Simulation summary

Nb4Co3Ir5 [P2/m] by PBEsol (remark: doubtful) → total magnetic moment per atom 0.19 μB per atom
Ta4Pt [C2/m] by r²SCAN → mean interatomic distance between tantalum and its 14 nearest neighbouring atoms 3.007 Å
RbAgInF6 [C2] by HSE06 (remark: doubtful: the average over energy may be far from the value at the Fermi level itself, and can even change the other way) → N(E) within ~0.2 eV of EF 0.604 states/eV per atom
SrSnSSe [Pmm2] by PET-OMat-S (machine-learned potential) → V/N 29.0 Å3/atom
Mg4RhCu [I422] by PET-OMat-S (machine-learned potential) → V/N 18.3 Å3/atom
BeLi2Cl4 [I-42m] by HSEsol (remark: without LO-TO splitting) → highest Γ-point phonon frequency 566 cm^-1
Mg3ZnO4 [R-3m], under uniaxial strain of -1% in the [0001] direction by PBEsol → strain energy per atom 1.019 meV atom⁻¹, uniaxial stress σ (positive in tension) -3.017 GPa
CrGa2S4 [P-3m1] by r²SCAN+rVV10 (remark: doubtful) → frequency of the lowest Γ-point optical mode (negative values denote imaginary frequencies) -239.0 cm^-1
Ca2Co3Au [R-3m], +1% biaxial strain parallel to (10-10) by HISS → computed bandgap energy 0.00 eV
SrCd2PtPb [I4mm] by MACE-MPA-0 (machine-learned potential) → bulk modulus B 41 GPa
PdPt3Ge4 [Pm] by r²SCAN → mean interatomic distance between platinum and its 10 nearest neighbouring atoms 2.748 Å, mean interatomic distance between palladium and its 10 nearest neighbouring atoms 2.748 Å
BaMg2AgZn [I4mm] by SevenNet-l3i5 (machine-learned potential) → modulus of rigidity (Hill average) 12.63 GPa, Young's modulus E in the Hill approximation 33.60 GPa, stiffness matrix element C11 46.98 GPa, stiffness matrix element C12 21.83 GPa, stiffness matrix element C13 29.07 GPa, stiffness matrix element C33 43.93 GPa